DFT results

Cu in Fm-3m, Zr-N pair (Zr on Cu's site and interstitial N), 108-site supercell, 1.99 Å apart, sharing 4 host neighbours, N beside 5 Cu by RPBE on rescaled r2SCAN geometries (remark: not checked against measurements) => pair binding energy (positive when binding is favorable) 1.177 eV